ordered Ga0.6In0.4As0.8Sb0.2 in Cm; GGA-PBEsol; frequency of the lowest Γ-point optical mode (negative values denote imaginary frequencies): 46.78 1/cm
calcium telluride in Pmmn; GGA-PBEsol; frequency of the lowest Γ-point optical mode (negative values denote imaginary frequencies): 16.71 1/cm
BaCaSb in P4/nmm; GGA-PBEsol; frequency of the lowest Γ-point optical mode (negative values denote imaginary frequencies): 44.57 1/cm
Cs2RbMg3H9 in R-3m, -3% uniaxial strain along [11-20], other dimensions held; HSE06 hybrid DFT; frequency of the lowest Γ-point optical mode (negative values denote imaginary frequencies): 57.10 1/cm
Bi2Te3-type indium(III) telluride, +2.4% uniaxial deformation along [0001], cell otherwise fixed; rVV10; frequency of the lowest Γ-point optical mode (negative values denote imaginary frequencies): -31.17 1/cm
Ga3P2As in P63mc; GGA-PBEsol; frequency of the lowest Γ-point optical mode (negative values denote imaginary frequencies): 41.76 1/cm; κl,avg (300 K): 38.46 W/(m K); κL perpendicular to c at 300 K: 43.57 W/(m K); lattice thermal conductivity κL along c at 300 K: 28.25 W/(m K); orientation-averaged phonon thermal conductivity at 300 K for isotopically pure material: 39.79 W/(m K)
VWAl in Cmcm; PET-OMat-S (machine-learned potential); frequency of the lowest Γ-point optical mode (negative values denote imaginary frequencies): 78.92 1/cm
AgIn3As2Se2 in P-4m2; SevenNet-l3i5 (machine-learned potential); frequency of the lowest Γ-point optical mode (negative values denote imaginary frequencies): 32.38 1/cm
Sc2CH2 in P-3m1; HSE06+D3(BJ); frequency of the lowest Γ-point optical mode (negative values denote imaginary frequencies): 230.1 1/cm
NiInSn in Ima2; r2SCAN meta-GGA; frequency of the lowest Γ-point optical mode (negative values denote imaginary frequencies): 90.07 1/cm
AlNi2In in P63/mmc; GGA-PBEsol; frequency of the lowest Γ-point optical mode (negative values denote imaginary frequencies): 106.0 1/cm; phonon-limited basal-plane resistivity at 300 K: 5.479 μΩ-cm; phonon contribution to the c-axis resistivity at 300 K: 7.148 μΩ-cm; electron-phonon interaction constant lambda: 0.179; average distance an electron travels between collisions at 300 K: 16.62 nm
Ta3W in Fm-3m, in the unit cell of V3W; GGA-PBEsol; frequency of the lowest Γ-point optical mode (negative values denote imaginary frequencies): 216.5 1/cm; electron-phonon interaction constant lambda: 0.441; average distance an electron travels between collisions at 300 K: 11.65 nm
TiAu3 in P4/mmm; PET-OMat-S (machine-learned potential); frequency of the lowest Γ-point optical mode (negative values denote imaginary frequencies): 60.31 1/cm
WNi2 in Immm; HSE06 hybrid DFT; frequency of the lowest Γ-point optical mode (negative values denote imaginary frequencies): 142.2 1/cm
Ba2CuS3 in Immm; SevenNet-l3i5 (machine-learned potential); frequency of the lowest Γ-point optical mode (negative values denote imaginary frequencies): 49.01 1/cm
In2Ga3AsBi4 in R3m, in the unit cell of In2Al3AsBi4; GGA-PBEsol; frequency of the lowest Γ-point optical mode (negative values denote imaginary frequencies): 19.46 1/cm